Simulation summary

At the DD-RSH-CAM level, interstitial Ar in ZrO2 (Pca2_1) shows a distance between Ar and its nearest neighbor Zr in the +4 charge state of 2.49 Å, a distance between Ar and its nearest neighbor O in the 0 charge state of 2.42 Å, a distance between Ar and its nearest neighbor Zr in the -1 charge state of 2.44 Å and a distance between Ar and its nearest neighbor O in the -2 charge state of 2.43 Å.